First-principles data

baddeleyite-type HfO₂, manganese at an interstitial site (Mnᵢ) by HSE06 hybrid DFT (remark: a lower state may be missing; this method missed its lab check) -> q_min (lowest stable charge state) -1 e
monoclinic ZrO2 (P21/c), interstitial N by HSE06 hybrid DFT (remark: a lower state may be missing; the guest may have taken a host atom's site; a further charge may be stable; this method missed its lab check) -> q_min (lowest stable charge state) -3 e
4H-SiC, substitutional ruthenium impurity at the silicon site (Ru_Si), substitutional site 2b, coordination number 4 with C ligands, mean bond length at the site 1.89 Å by r2SCAN with HSE06 band edges -> q_min (lowest stable charge state) -1 e